First-principles data

r2SCAN+rVV10 run on Li2Fe5S8 in P-4 finished: density = 3.08 g/cm³, cohesive energy = 4.20 eV/atom